unsupported (110) nanosheet comprising 8 cationic layers of orthorhombic Pca21-ZrO2, [001] polar axis, added O coverage of 1 per 37 Å² on each face, bound as peroxide / r²SCAN+rVV10 (remark: not checked against measurements) / effective co-ordination number of cation layer 1, counting inwards from each face and averaging the two 5.8 / effective co-ordination number of cation layer 2, counting inwards from each face and averaging the two 6.9 / effective co-ordination number of cation layer 3, counting inwards from each face and averaging the two 6.8 / effective co-ordination number of cation layer 4, counting inwards from each face and averaging the two 6.7